formula & theory & decadic logarithm of the forward rate coefficient in s⁻¹ at 200 °C & decadic logarithm of the forward rate coefficient in s⁻¹ at 300 °C & decadic logarithm of the forward rate coefficient in s⁻¹ at 400 °C & log10 of the reverse rate constant in s⁻¹ at 300 °C, per site at unit coverages & log10 of the reactive sticking coefficient at 300 °C \\
\hline
reaction AlH(N(CH3)2)2* → AlH(N(CH3)2)* + N(CH3)2* on Al/Rh-terminated RhAl(110) & harmonic transition-state theory on RPBE//rev-vdW-DF2 & 6.7 & 8.0 & 8.9 & 9.0 & 0.0 \\
the reaction CH3NH2* → CH3* + NH2* on Al-terminated Al3Ta(110) & harmonic transition-state theory on RPBE//rev-vdW-DF2 & -3.3 & -0.2 & 2.0 & -9.0 & -12.0 \\